Simulation summary

We ran r2SCAN+rVV10 on Tm<sub>2</sub>BaSe<sub>4</sub> (Pnma, No. 62) (evaluated at temperature T = 600 K) and found that its phononic part of the thermal conductivity for heat flow along the crystallographic a axis is 1.0 W m⁻¹ K⁻¹, its lattice thermal conductivity along [010] is 2.0 W m⁻¹ K⁻¹ and its lattice thermal conductivity along [001] is 1.1 W m⁻¹ K⁻¹.